Computed values

MgCo in Pm-3m, #221; MACE-MPA-0 (machine-learned potential); formation energy: 0.2 eV atom⁻¹
ordered In0.75Al0.25Bi in R3m, #160; PET-OMAD-S (machine-learned potential); formation energy: 0.1 eV atom⁻¹
ilmenite-type TiZnO3; DFT-HSE06 (remark: doubtful: it includes the strain energy of another functional's geometry); formation energy: -2.5 eV atom⁻¹ [experiment: formation enthalpy = -309.1 kcal/mol (298 K)]
Sn3HfS3Se5 in P3m1, #156; rev-vdW-DF2 (remark: doubtful: it includes the strain energy of another functional's geometry); formation energy: -0.6 eV atom⁻¹
RuTa in Pnma, #62; DFT-r2SCAN; formation energy: -0.3 eV atom⁻¹
In2B2N2SbAs in Cm, #8; PET-OMat-S (machine-learned potential); formation energy: 0.1 eV atom⁻¹
TiHf3C2N2 in P4mm, #99; DFT-PBEsol; formation energy: -1.4 eV atom⁻¹
Al5In2As5P2 in R3m, #160; DFT-r2SCAN; formation energy: -0.5 eV atom⁻¹
Na2K3RbAs2 in P3m1, #156; vdW-DF-cx; formation energy: -0.5 eV atom⁻¹
PdRh2Si2 in P4/mbm, #127; DFT (LDA); formation energy: -0.8 eV atom⁻¹
BaMgAg2Si in I-4m2; DFT-r2SCAN; formation energy: -0.2 eV atom⁻¹
Ni2RhTi3 in P4/mmm, #123; r2SCAN+rVV10; formation energy: -0.5 eV atom⁻¹
TiV3C2 in P3m1; mBEEF; formation energy: -0.5 eV atom⁻¹
LiAgSe in F-43m; PET-OMAD-S (machine-learned potential); formation energy: -0.6 eV atom⁻¹
NbGaBa2O6 in Fm-3m, #225; DFT-PBEsol; formation energy: -2.8 eV atom⁻¹
SrCaZnN2 in I4mm; DFT-PBEsol; formation energy: -0.7 eV atom⁻¹
ordered Sn0.25Si0.375Ge0.375 in Pm, #6; DFT-PBEsol; formation energy: 0.1 eV atom⁻¹
AlGa2NAs2 in Cm, #8; DFT (LDA); formation energy: -0.4 eV atom⁻¹
PtRh2Sc in P4/mmm, #123; DFT (LDA); formation energy: -0.8 eV atom⁻¹
Ca3BSbO3 in P6_3/mmc, #194; DFT-PBEsol; formation energy: -2.4 eV atom⁻¹
Au2BrI in P-421m; HSE06+D3(BJ) (remark: doubtful: it relaxed to a cell whose proportions differ from the given one's by over 8%); formation energy: -0.2 eV atom⁻¹
Na2MgSiSe4 in I-42m, #121; PET-OMAD-S (machine-learned potential); formation energy: -0.9 eV atom⁻¹
Nb4GaGeC2 in P-6m2; DFT-r2SCAN; formation energy: -0.6 eV atom⁻¹
ordered CdSe0.6Te0.4 in R3m, #160; DFT-r2SCAN; formation energy: -0.7 eV atom⁻¹
Ru3Nb2Ca in P4/mmm, #123; PET-OMat-S (machine-learned potential); formation energy: -0.2 eV atom⁻¹
FeMnSi8 in Cmmm, #65; DFT (LDA) (remark: doubtful: it includes the strain energy of another functional's geometry); formation energy: -0.2 eV atom⁻¹
Mg3SrO4 in Cmmm; DFT-HSE06; formation energy: -2.6 eV atom⁻¹
YIn2AlN4 in Pmm2; DFT-HSE06; formation energy: -0.7 eV atom⁻¹
ordered Ti0.75Zr0.25 in Pmm2, #25; DFT-PBEsol; formation energy: 0.0 eV atom⁻¹
NbTiSi2 in Pmn21; DFT (LDA) (remark: doubtful: it includes the strain energy of another functional's geometry); formation energy: -0.7 eV atom⁻¹
B5N3P2 in Imm2, #44; PET-MAD-S 1.6 (machine-learned potential); formation energy: -0.6 eV atom⁻¹
MgCdMn4Te6 in P3m1; MS0 (remark: not the ground state; doubtful: it includes the strain energy of another functional's geometry); formation energy: -0.5 eV atom⁻¹